Calculated properties

Ba3ZnNb2O9 [P-3m1], at 600 K by r²SCAN → lattice contribution to the thermal conductivity parallel to a 2.3 W/mK, κ_lat (b axis) 2.3 W/mK, κ_L along c 2.0 W/mK
VO [Pmmn, No. 59], at 600 K by r2SCAN+U → lattice contribution to the thermal conductivity parallel to a 31 W/mK, κ_lat (b axis) 25 W/mK, κ_L along c 23 W/mK
Cu2WS4 [P-42m, No. 111], at 300 K by r2SCAN+rVV10 → phonon thermal conductivity 7.5 W/mK, lattice thermal conductivity κ_pure of isotopically pure material 7.5 W/mK, lattice thermal conductivity κ_L for 100 nm grains 4.5 W/mK, lattice component of thermal diffusivity 4.4 mm²/s, volumetric heat capacity at constant volume 1.71 MJ/(m³ K), anharmonic phonon line width in % of frequency (heat-capacity-weighted average) 1.5
CaInF3 [R3m, No. 160], at 300 K by r²SCAN → phonon thermal conductivity 1.9 W/mK, lattice thermal conductivity κ_pure of isotopically pure material 1.9 W/mK, lattice thermal conductivity κ_L for 100 nm grains 1.5 W/mK, lattice component of thermal diffusivity 0.90 mm²/s, volumetric heat capacity at constant volume 2.15 MJ/(m³ K), anharmonic phonon line width in % of frequency (heat-capacity-weighted average) 6.6
SrSc2O4 [Cmcm], at 300 K by r²SCAN → phonon thermal conductivity 8.7 W/mK, lattice thermal conductivity κ_pure of isotopically pure material 8.7 W/mK, lattice thermal conductivity κ_L for 100 nm grains 5.9 W/mK, lattice component of thermal diffusivity 3.3 mm²/s, volumetric heat capacity at constant volume 2.63 MJ/(m³ K), anharmonic phonon line width in % of frequency (heat-capacity-weighted average) 1.9
AuSc3O6 [P-1], at 300 K by r²SCAN → phonon thermal conductivity 7.5 W/mK, lattice thermal conductivity κ_pure of isotopically pure material 7.5 W/mK, lattice thermal conductivity κ_L for 100 nm grains 4.9 W/mK, lattice component of thermal diffusivity 2.7 mm²/s, volumetric heat capacity at constant volume 2.76 MJ/(m³ K), anharmonic phonon line width in % of frequency (heat-capacity-weighted average) 2.4
Rb2Ti(IO3)6 [R-3, No. 148], at 300 K by r²SCAN → phonon thermal conductivity 1.2 W/mK, lattice thermal conductivity κ_pure of isotopically pure material 1.2 W/mK, lattice thermal conductivity κ_L for 100 nm grains 1.0 W/mK, lattice component of thermal diffusivity 0.58 mm²/s, volumetric heat capacity at constant volume 2.02 MJ/(m³ K), anharmonic phonon line width in % of frequency (heat-capacity-weighted average) 3.3
BaZn(SeO4)2 [R-3], at 600 K by r²SCAN → lattice contribution to the thermal conductivity parallel to a 1.3 W/mK, κ_lat (b axis) 1.3 W/mK, κ_L along c 0.95 W/mK
monoclinic Lu2O3, at 600 K by r²SCAN → lattice contribution to the thermal conductivity parallel to a 2.4 W/mK, κ_lat (b axis) 3.1 W/mK, κ_L along c 2.3 W/mK
DyNiSb [F-43m], at 600 K by r²SCAN → phonon thermal conductivity 4.4 W/mK, lattice thermal conductivity κ_pure of isotopically pure material 4.4 W/mK, lattice thermal conductivity κ_L for 100 nm grains 3.5 W/mK, lattice component of thermal diffusivity 2.2 mm²/s, volumetric heat capacity at constant volume 1.96 MJ/(m³ K), anharmonic phonon line width in % of frequency (heat-capacity-weighted average) 2.4
CdIn2SiAs4 [I-42m, No. 121], at 300 K by r2SCAN+rVV10 → lattice contribution to the thermal conductivity parallel to a 9.0 W/mK, κ_lat (b axis) 9.0 W/mK, κ_L along c 7.9 W/mK
CaAl9ZrO15(BO3) [P63/m], at 600 K by r²SCAN → lattice contribution to the thermal conductivity parallel to a 3.3 W/mK, κ_lat (b axis) 3.3 W/mK, κ_L along c 5.0 W/mK
morinite (NaCa2Al2(PO4)2(OH)F4·2H2O), at 600 K by r²SCAN → phonon thermal conductivity 1.8 W/mK, lattice thermal conductivity κ_pure of isotopically pure material 1.8 W/mK, lattice thermal conductivity κ_L for 100 nm grains 1.7 W/mK, lattice component of thermal diffusivity 0.52 mm²/s, volumetric heat capacity at constant volume 3.40 MJ/(m³ K), anharmonic phonon line width in % of frequency (heat-capacity-weighted average) 5.4
LaSnSbO6 [P312, No. 149], at 600 K by r²SCAN → phonon thermal conductivity 4.2 W/mK, lattice thermal conductivity κ_pure of isotopically pure material 4.2 W/mK, lattice thermal conductivity κ_L for 100 nm grains 3.3 W/mK, lattice component of thermal diffusivity 1.6 mm²/s, volumetric heat capacity at constant volume 2.68 MJ/(m³ K), anharmonic phonon line width in % of frequency (heat-capacity-weighted average) 2.3
La2Pd2O5 [P42/m, No. 84], at 300 K by r²SCAN → phonon thermal conductivity 8.4 W/mK, lattice thermal conductivity κ_pure of isotopically pure material 8.6 W/mK, lattice thermal conductivity κ_L for 100 nm grains 4.9 W/mK, lattice component of thermal diffusivity 3.5 mm²/s, volumetric heat capacity at constant volume 2.41 MJ/(m³ K), anharmonic phonon line width in % of frequency (heat-capacity-weighted average) 1.1
AgTaWO6 [R3, No. 146], at 600 K by r²SCAN → lattice contribution to the thermal conductivity parallel to a 2.7 W/mK, κ_lat (b axis) 2.7 W/mK, κ_L along c 2.7 W/mK
Mg2Al2Te2Se3 [P-3m1, No. 164], at 300 K by r2SCAN+rVV10 → phonon thermal conductivity 3.4 W/mK, lattice thermal conductivity κ_pure of isotopically pure material 3.4 W/mK, lattice thermal conductivity κ_L for 100 nm grains 2.4 W/mK, lattice component of thermal diffusivity 2.3 mm²/s, volumetric heat capacity at constant volume 1.48 MJ/(m³ K), anharmonic phonon line width in % of frequency (heat-capacity-weighted average) 3.4
SnGe3Te4 [R3m, No. 160], at 300 K by r2SCAN+rVV10 → phonon thermal conductivity 2.3 W/mK, lattice thermal conductivity κ_pure of isotopically pure material 2.4 W/mK, lattice thermal conductivity κ_L for 100 nm grains 2.0 W/mK, lattice component of thermal diffusivity 1.7 mm²/s, volumetric heat capacity at constant volume 1.41 MJ/(m³ K), anharmonic phonon line width in % of frequency (heat-capacity-weighted average) 2.1
Ag2FeScO4 [P-3m1], at 300 K by r2SCAN+U → lattice contribution to the thermal conductivity parallel to a 17 W/mK, κ_lat (b axis) 17 W/mK, κ_L along c 24 W/mK
Ba3NbP3O [Pnma, No. 62], at 600 K by r2SCAN+rVV10 → lattice contribution to the thermal conductivity parallel to a 1.5 W/mK, κ_lat (b axis) 1.4 W/mK, κ_L along c 0.92 W/mK
Sc4GeTe4 [C2/m], at 300 K by r2SCAN+rVV10 → lattice contribution to the thermal conductivity parallel to a 4.4 W/mK, κ_lat (b axis) 7.0 W/mK, κ_L along c 4.4 W/mK
ZnSiAs2 [R3m], at 300 K by r²SCAN (remark: metallic, and in good metals electrons carry most of the heat; the lattice part leaves out scattering by electrons, so may be too high) → lattice contribution to the thermal conductivity parallel to a 19 W/mK, κ_lat (b axis) 19 W/mK, κ_L along c 13 W/mK [measured: ZnSiAs2 (I-42d): thermal conductivity = 0.14 W/(cm K) (300 K)]
LaInS3 [Pnma, No. 62], at 600 K by r²SCAN → phonon thermal conductivity 1.0 W/mK, lattice thermal conductivity κ_pure of isotopically pure material 1.0 W/mK, lattice thermal conductivity κ_L for 100 nm grains 0.91 W/mK, lattice component of thermal diffusivity 0.55 mm²/s, volumetric heat capacity at constant volume 1.83 MJ/(m³ K), anharmonic phonon line width in % of frequency (heat-capacity-weighted average) 7.2
SrZnSb [C2/m, No. 12], at 300 K by r2SCAN+rVV10 → phonon thermal conductivity 2.3 W/mK, lattice thermal conductivity κ_pure of isotopically pure material 2.3 W/mK, lattice thermal conductivity κ_L for 100 nm grains 1.6 W/mK, lattice component of thermal diffusivity 1.7 mm²/s, volumetric heat capacity at constant volume 1.39 MJ/(m³ K), anharmonic phonon line width in % of frequency (heat-capacity-weighted average) 2.1
CrNbSe4S [P21/m], at 300 K by r2SCAN+rVV10 (remark: metallic, and in good metals electrons carry most of the heat; the lattice part leaves out scattering by electrons, so may be too high) → lattice contribution to the thermal conductivity parallel to a 1.9 W/mK, κ_lat (b axis) 12 W/mK, κ_L along c 3.6 W/mK
wurtzite BeSe [P63mc, No. 186], at 600 K by r²SCAN → lattice contribution to the thermal conductivity parallel to a 41 W/mK, κ_lat (b axis) 41 W/mK, κ_L along c 41 W/mK
K3Cu2O4 [Cmcm, No. 63], at 600 K by r²SCAN → lattice contribution to the thermal conductivity parallel to a 1.3 W/mK, κ_lat (b axis) 0.84 W/mK, κ_L along c 2.1 W/mK
GdY3V4O16 [C222], at 600 K by r²SCAN → lattice contribution to the thermal conductivity parallel to a 4.3 W/mK, κ_lat (b axis) 3.2 W/mK, κ_L along c 3.2 W/mK
ZnP2S6 [C2/c, No. 15], at 300 K by r²SCAN → lattice contribution to the thermal conductivity parallel to a 2.8 W/mK, κ_lat (b axis) 2.3 W/mK, κ_L along c 2.9 W/mK
Y3AgO6 [P-1, No. 2], at 600 K by r²SCAN → phonon thermal conductivity 4.8 W/mK, lattice thermal conductivity κ_pure of isotopically pure material 4.8 W/mK, lattice thermal conductivity κ_L for 100 nm grains 3.3 W/mK, lattice component of thermal diffusivity 1.7 mm²/s, volumetric heat capacity at constant volume 2.89 MJ/(m³ K), anharmonic phonon line width in % of frequency (heat-capacity-weighted average) 4.7
vacancy-ordered double perovskite Cs2TeCl6 [Fm-3m], at 300 K by r2SCAN+rVV10 → phonon thermal conductivity 0.53 W/mK, lattice thermal conductivity κ_pure of isotopically pure material 0.54 W/mK, lattice thermal conductivity κ_L for 100 nm grains 0.48 W/mK, lattice component of thermal diffusivity 0.41 mm²/s, volumetric heat capacity at constant volume 1.29 MJ/(m³ K), anharmonic phonon line width in % of frequency (heat-capacity-weighted average) 7.4
CrZr3S8 [R-3m], at 600 K by r2SCAN+rVV10 (remark: metallic, and in good metals electrons carry most of the heat; the lattice part leaves out scattering by electrons, so may be too high) → phonon thermal conductivity 2.4 W/mK, lattice thermal conductivity κ_pure of isotopically pure material 2.4 W/mK, lattice thermal conductivity κ_L for 100 nm grains 1.8 W/mK, lattice component of thermal diffusivity 1.3 mm²/s, volumetric heat capacity at constant volume 1.84 MJ/(m³ K), anharmonic phonon line width in % of frequency (heat-capacity-weighted average) 6.4